Computed values

Crystal	Symmetry	Case	Functional	Bond length C-C (at the defect, 64-site cell, one k-point) [Å]
zinc-blende InP	F-43m	C on P's site next to C on P's site, charge +2, Cs symmetry	HSE06 at r2SCAN's lattice	1.256